- SiO₂ (amorphous, Si-CH₃ surface density 4.1/nm²), (1-ethyl-1,4-cyclohexadiene)(ethylbenzene)ruthenium adsorbed, simulation cell cross-section 1.45 nm²: HSE06-D3(BJ)//r²SCAN+rVV10 (remark: not checked against measurements; one patch of a glass that a learned potential made; the slab may have a lower form) non-dissociative adsorption energy (negative if bound) -0.85 eV
- amorphous HfO₂ with 6.7 OH per 100 Å² of surface, tetrakis(dimethylamido)hafnium adsorbed on a full inhibitor layer of p-toluidine (bound by toluidine + OH* → C7H8N* + H2O; 4.2 per nm²), less one molecule per cell,, simulation cell cross-section 1.19 nm²: r²SCAN+rVV10 (remark: not checked against measurements; one patch of a glass that a learned potential made) non-dissociative adsorption energy (negative if bound) -0.95 eV
- O-covered TiN(111) (1 ML O in the sites the next N layer would occupy), 1/3 of the O carrying H, bis(acetylacetonato)dicarbonylruthenium adsorbed, simulation cell cross-section 1.62 nm²: optB88-vdW//r²SCAN+rVV10 (remark: not checked against measurements) non-dissociative adsorption energy (negative if bound) -1.23 eV
- bare W(110) surface, tricarbonyl(trimethylenemethane)ruthenium adsorbed on a full inhibitor layer of butanethiol (bound by BuSH → C4H9S* + ½ H2; 6.1 per nm²), simulation cell cross-section 1.48 nm²: r²SCAN+rVV10 (remark: not checked against measurements) non-dissociative adsorption energy (negative if bound) -0.33 eV